Computed values

[r²SCAN] lanthanum magnesium titanate (La2MgTiO6) (P21/c): electron density-of-states effective mass = 2.9 m0, effective density of states in the conduction band at room temperature = 1.2e+20 cm^-3, energy distance from the lowest conduction band to the next = 0.00 eV, effective mass of a hole (m*_h) = 2.3 m0, density of states effective mass of holes = 3.2 m0, 300 K effective density of valence-band states N_V = 1.5e+20 cm^-3
[r2SCAN+rVV10] Ni2Ba2Ge (R-3m): net magnetic moment μ = 0.20 μ_B/atom
[r2SCAN+rVV10] AuTlS2 (P4/mbm): CIE 1976 lightness = 67, a* coordinate in CIELAB color space = 1, CIE b* = 3, C* = 3
[r²SCAN] RbLi3U4S12 (Im-3): formation energy from the elements = -1.53 eV atom⁻¹
[r²SCAN] Ga3InCu4Ca2 (P-4m2): volume per atom = 18.3 Å³/atom
[r2SCAN+rVV10 shifted to the HSE06 gap] NpYRb2S4 (P2/m): refractive index n (λ → ∞) = 2.20, electronic dielectric constant = 4.84, index of refraction at 589 nm = 2.49, zero-frequency electronic birefringence Δn(0) = 0.200, birefringence value (Δn) at λ = 589 nm = 0.559, direct absorption onset at α = 1 μm⁻¹ = 2.12 eV
[r²SCAN] H-type lanthanum pyrosilicate: average Bader volume of La = 18.2 Å³, average Bader volume of Si = 2.8 Å³, average Bader volume of O = 15.3 Å³
[r2SCAN+rVV10] Ca3BN2I3 (R32): compression modulus = 26 GPa